{"formula": "bismuth bromide", "sg": "C2/m, monoclinic", "case": "2D sheet, 2-layer slab", "xc": "LDA", "electron affinity [eV]": 4.27}
{"formula": "BaAu2PbO4", "sg": "C2/m, monoclinic", "case": "(010) slab, 9.5 Å thick film", "xc": "r²SCAN", "electron affinity [eV]": 4.74}